First-principles data

[RPBE//rev-vdW-DF2] the reaction AlH3(N(CH3)3)* → AlH2(N(CH3)3)* + H* on Al/Ir-terminated IrAl(110) precovered with 6.8 Cl per nm², 1.02 nm² cell (remark: it may split as it lands; the saddle has no imaginary mode on a rigid slab): E_a from the adsorbed reactant = 0.07 eV
[RPBE//rev-vdW-DF2] reaction Ru(CH2CHCH2)2(cod)* → Ru(CH2CHCH2)(CH2CCH2)(cod)* + H* on Ru(0001) precovered with 10.1 H per nm², 1.59 nm² cell, cod: 1,5-cyclooctadiene (remark: the search may have missed a lower arrangement of the layer; the reactant is unbound in this method, so this means little): E_a from the adsorbed reactant = 0.90 eV
[rev-vdW-DF2] the reaction SiCl3CH3* → SiCl2CH3* + Cl* on Co(0001) (remark: this method missed its lab check; further bonds break past the saddle): E_a from the adsorbed reactant = 0.55 eV, energy of the activated complex relative to the reactant in the gas phase = 0.08 eV
[r2SCAN+rVV10//rev-vdW-DF2] reaction Ir(C2H4)2(Cp)* → Ir(cyclo[CCHCHCHCH])(C2H4)2* + H* on Ir(111) precovered with 5.6 CO per nm², slab area 1.61 × 10⁻¹⁴ cm² per cell (remark: the same calculation in rev-vdW-DF2 missed its lab check on clean surfaces' barriers): E_a from the adsorbed reactant = 0.37 eV
[RPBE//rev-vdW-DF2] surface reaction CH₃OH_ads → CH₂OH_ads + H_ads on Rh(111) with 11.9 × 10¹⁴ cm⁻² of preadsorbed F, slab area 1.01 × 10⁻¹⁴ cm² per cell (remark: the barrier may be too high, as the path starts above the reactants' lowest state; only an estimate, as no saddle converged): E_a from the adsorbed reactant = 1.93 eV
[RPBE//rev-vdW-DF2] reaction AlH(dmap)* → AlH* + dmap* on Al/Cu-terminated θ-CuAl2(101), dmap: 1-dimethylamino-2-propoxide (remark: the surface itself rearranges; DFT didn't follow the whole path): E_a from the adsorbed reactant = 1.15 eV
[r2SCAN+rVV10//rev-vdW-DF2] SiHCH₃* → CH₃* + SiH* on HfSi(210) (Si-term., b < c < a) (remark: the same calculation in rev-vdW-DF2 missed its lab check): E_a from the adsorbed reactant = 1.13 eV
[r2SCAN+rVV10//rev-vdW-DF2] Mo(acac)3(ads) → Mo(CH₃C(O)CC(CH₃)O)(acac)2(ads) + H(ads) on C₂H₅-precovered Mo(110) (3.4 C₂H₅/nm²), 1.75 nm² cell, acac: acetylacetonate (remark: the same calculation in rev-vdW-DF2 missed its lab check on clean surfaces' barriers): E_a from the adsorbed reactant = 0.22 eV, energy of the activated complex relative to the reactant in the gas phase = -3.83 eV, transition-state destabilization relative to the clean surface, both energies referenced to the gas (positive = less stable) = 2.58 eV